DFT results

[r2SCAN] InGaZnO4 in the R3m structure with 25% Y occupancy of the Ga positions (dopant density 3.1×10²¹ cm⁻³), crystal with Ga and Zn in separate layers, periodic array of neutral dopants, at the undoped r2SCAN lattice, site symmetry 3m (remark: not checked against measurements): mean Y nearest-neighbour bond length = 2.115 angstrom, shortest Y nearest-neighbor distance = 2.077 angstrom, max. Y NN distance = 2.182 angstrom, displacement of the Y atom from its ideal lattice site = 0.08 angstrom, average first-nearest-neighbor (1NN) distance at the host site prior to substitution = 1.932 angstrom
[r2SCAN] β-Ga2O3 (space group C2/m) doped with 1.6×10²¹ cm⁻³ Y (4.17% substitution on the Ga sublattice), periodic array of neutral dopants, site beside 6 O, at the undoped r2SCAN lattice, site symmetry m (remark: not checked against measurements): mean Y nearest-neighbour bond length = 2.208 angstrom, shortest Y nearest-neighbor distance = 2.124 angstrom, max. Y NN distance = 2.298 angstrom, displacement of the Y atom from its ideal lattice site = 0.20 angstrom, average first-nearest-neighbor (1NN) distance at the host site prior to substitution = 1.998 angstrom, average relative lattice constant change expected on relaxing the supercell = 0.662 %